Simulation summary

Crystal & System & Method & Remark & Zero-point energy change upon adsorption prior to reaction [eV] & Zero-point energy correction to the reaction energy, from separated reactants to separated products [eV] \\
\hline
Si(100)-(2×1), with one H on each dimer atom & etch step (*Si)SiI3 + I(g) → *Si• + SiI4(g) (I• breaking the last Si-Si back bond; once the site has reacted with 2 HI), 1.18 nm² cell & r2SCAN+rVV10 & other bonds change too; without the halogen atom's spin-orbit coupling & 0.01 & 0.00 \\